## Mn<sub>3</sub>FeB<sub>4</sub> in Pm
r²SCAN results
mean distance from Mn to its 7 nearest neighbours: 2.175 Å